- CaZnPH (R$\bar{3}$m, No. 166): DFT (r2SCAN) V/N 17 Å³ per atom
- Ta$_{3}$Mo (Immm, No. 71): SevenNet-0 (machine-learned potential) lowest zone-center optical phonon frequency (negative if imaginary) 67.72 1/cm
- BaRaPdO3 (C2/c): DFT (r2SCAN) mean Ra–neighbor distance (7 nearest neighbors) 2.816 Å, mean Ba–neighbor distance (7 nearest neighbors) 2.802 Å
- InAl$_{2}$As$_{3}$ (Imm2, No. 44), under biaxial strain of -3.6% in the (001) plane, other dimensions fixed: HSE12 theoretical band gap 2.0 eV
- Cs$_{3}$LaIn$_{2}$S$_{6}$ (Cm, No. 8): hybrid DFT (HSE06) (remark: doubtful: it includes the strain energy of another functional's geometry) formation energy -1.3 eV per atom
- GaAs (gallium monoarsenide) (P4$_{2}$/mnm, No. 136): DFT (LDA) formation energy -0.2 eV per atom [measured: GaAs (F-43m): formation enthalpy = -17 kcal/mol (298 K)]
- Sn$_{3}$S$_{4}$Te$_{2}$ (P$\bar{3}$m1, No. 164): rVV10 ρ 5.122 g/cm³, mean NN distance 2.740 Å, length of lattice vector a 3.863 Å, unit-cell edge length c 18.55 Å, average first-shell bond length around the Sn site 2.668 Å
- InAl$_{2}$NAs$_{2}$ (P3m1, No. 156), (0001) biaxial strain, ε = +1.5%: DFT (r2SCAN) E$_{strained}$ − E$_{unstrained}$ 5.054 meV/atom, average in-plane normal stress (+ tensile, − compressive) 2.654 GPa
- Ti$_{2}$Mo$_{2}$C$_{3}$ (C2/m, No. 12), (001) biaxial strain, ε = +2.25%: DFT (r2SCAN) distance from molybdenum to the furthest atom in its first coordination sphere 2.153 Å, strain perpendicular to the (001) plane -1.101 %
- ordered MoSi$_{0.5}$Ge$_{0.5}$ (Amm2, No. 38): hybrid DFT (HSE06) electronic DOS in a window of about ±0.2 eV centered on the Fermi energy 0.313 states/eV per atom
- Mo$_{2}$Si$_{3}$C$_{5}$ (R3m, No. 160): OFR2 V/N 11 Å³ per atom
- Fe$_{2}$PdPtNi$_{4}$B$_{4}$ (Amm2, No. 38): PET-OMat-S (machine-learned potential) highest Γ-point phonon frequency of the simulation cell 526.7 1/cm, energy relative to the composition-weighted average of FePdNi$_{2}$B$_{2}$ and FePtNi$_{2}$B$_{2}$ in their Fmm2 forms -0.993 meV/atom